Simulation summary

PBEsol on HSE06 geometries predicts that molybdenum substituting for zinc in B4 zinc oxide (charge +3, spin 1/2, about Cs symmetry, nucleus: Zn with 4 O at 1.95 to 2.09 Å, 3.46 Å from the atom with the most spin, mean of 2 alike) (remark: the isotropic part lacks core polarization) has an isotropic hyperfine coupling constant of ⁶⁷Zn of 16.1 MHz and an axial component (A∥ − A_iso)/2 of the ⁶⁷Zn hyperfine tensor of 0.78 MHz.